Simulation summary

According to HSE06 hybrid DFT, the (10-3) surface of Ca4Nb2O9 (P21/c) (ending in O over CaNb2O4, from the bulk band edges) has an ionization energy of 6.85 eV.
According to r²SCAN+U, the (110) surface of Mg2V3O8 (C2/m) (ending in O over O and MgV, from the bulk band edges) has an ionization energy of 5.85 eV.
According to HSE06 hybrid DFT, a (10-2) slab of lithium strontium rhenium nitride LiSr2ReN4 (P21/m) (terminated by SrN (out of Sr2N), with Sr (out of Sr2N) and N beneath, from the bulk band edges) has an ionization energy of 3.42 eV.
At the HSE06 hybrid DFT level, a (11-1) slab of nickel vanadium oxide NiV2O6 (C2/c) (O-terminated, with V beneath, from the bulk band edges) shows an ionization energy of 9.35 eV.
At the HSE06 hybrid DFT level, the (10-10) surface of SrAs2O6 (P-31m) (ending in 2 O over As, from the bulk band edges) shows an ionization energy of 9.83 eV.
According to r²SCAN+rVV10, a (10-12) slab of strontium magnesium arsenide SrMg2As2 (P-3m1) (As-terminated, with Mg beneath, from the bulk band edges) has an ionization energy of 4.60 eV.
At the HSE06 hybrid DFT level, a (102)-oriented defect chalcopyrite ZnGa2Se4 surface (Se-terminated, with ZnGa2Se3 beneath, from the bulk band edges) shows an ionization energy of 6.61 eV.
At the HSE06 hybrid DFT level, a (001) slab of nickel vanadium oxide NiVO3 (P-1) (Ni-terminated, with 3 O beneath, from the bulk band edges) shows an ionization energy of 5.36 eV.